Task: estimate the HSE06 result for a C interstitial (C_{i}) in 3C-SiC in F-43m, no. 216 (3C polytype, charge 0, spin 1, about D2d symmetry, nucleus: C with 1 C at 1.37 Å and 2 Si at 1.78 Å, part of the defect and with the most spin, mean of 2 alike).
Answer: ¹³C hyperfine tensor eigenvalue with the smallest absolute value -2.07 MHz, ¹³C hyperfine tensor eigenvalue with the second-largest absolute value -14.7 MHz, A(¹³C) principal value (largest in magnitude) 74.1 MHz and core contribution to A_iso(¹³C) -39.6 MHz

Q: What does HSE06 give for the C–C complex (C_{i}–C_{i}) in cubic diamond (C) (charge +1, spin 1/2, about C2h symmetry, nucleus: C with 4 C at 1.52 to 1.65 Å, 2.44 Å from the atom with the most spin, mean of 2 alike)?
A: The ¹³C hyperfine tensor eigenvalue with the smallest absolute value is 7.17 MHz, the ¹³C hyperfine tensor eigenvalue with the second-largest absolute value is 7.64 MHz, the A(¹³C) principal value (largest in magnitude) is 12.9 MHz and the core contribution to A_iso(¹³C) is -0.58 MHz.

Q: What does HSE06 give for C on O's site next to a vacancy of O in α-Al2O3 in R-3c (charge -1, spin 1/2, about C1 symmetry, nucleus: C with 4 Al at 1.85 to 1.91 Å, part of the defect, 4.03 Å from the atom with the most spin)?
A: The ¹³C hyperfine tensor eigenvalue with the smallest absolute value is 27.4 MHz, the ¹³C hyperfine tensor eigenvalue with the second-largest absolute value is 27.7 MHz, the A(¹³C) principal value (largest in magnitude) is 84.0 MHz and the core contribution to A_iso(¹³C) is -20.5 MHz.